| Formula | Symmetry | System | Functional | Remark | ¹⁷O HFC principal value Aii (lowest in magnitude) [MHz] | Intermediate-magnitude principal value of the ¹⁷O hyperfine tensor [MHz] | ¹⁷O principal hyperfine coupling constant (largest in magnitude) [MHz] | Core-polarization contribution to the ¹⁷O isotropic hyperfine coupling constant [MHz] |
|---|---|---|---|---|---|---|---|---|
| monoclinic HfO2 | P21/c | Nb on Hf's site next to a vacancy of O, charge +2, spin 1/2, on the O site with 3 Hf at a mean 2.08 Å, about C1 symmetry, nucleus: O with 1 Nb at 2.07 Å and 3 Hf at 2.17 to 2.36 Å, 2.07 Å from the atom with the most spin | HSE | - | 1.87 | 3.47 | -16.8 | 3.57 |
| bixbyite In2O3 | Ia-3 | C on O's site next to F on O's site, charge 0, spin 1/2, about C1 symmetry, nucleus: O with 4 In at 2.14 to 2.33 Å, 2.79 Å from the atom with the most spin | HSE | this charge is never the stable one | -28.0 | -28.5 | -75.0 | 12.9 |
| alpha-quartz germanium(IV) oxide | P3_121 | Hf_Ge-P_Ge associate, charge 0, spin 1/2, about C1 symmetry, nucleus: O with 2 Ge at 1.73 to 1.77 Å, 1.77 Å from the atom with the most spin | HSE | this charge is never the stable one | -93.0 | -93.3 | -131 | 7.97 |
| MgO | Fm-3m | Rh on Mg's site, charge 0, spin 1/2, about D4h symmetry, nucleus: O with 5 Mg at 1.98 to 2.09 Å and 1 Rh at 2.28 Å, 2.28 Å from the atom with the most spin, mean of 2 alike | HSE | - | -62.9 | -62.9 | -108 | 11.6 |
| antiferrodistortive strontium titanium trioxide | - | Tc_Ti defect, charge 0, spin 3/2, about C1 symmetry, nucleus: O with 1 Ti at 1.90 Å, 1 Tc at 2.00 Å and 2 Sr at 2.67 to 2.72 Å, 2.0 Å from the atom with the most spin | HSE | some of the distortion may be the host's own | -1.00 | -1.13 | 4.50 | 2.17 |
| monoclinic zirconium(IV) oxide | P2_1/c | Nb_Zr-F_i associate, charge -1, spin 1/2, about C1 symmetry, nucleus: O with 3 Zr at 2.16 to 2.24 Å and 1 Nb at 2.24 Å, 2.24 Å from the atom with the most spin | HSE | - | -0.20 | 0.92 | -9.01 | 1.29 |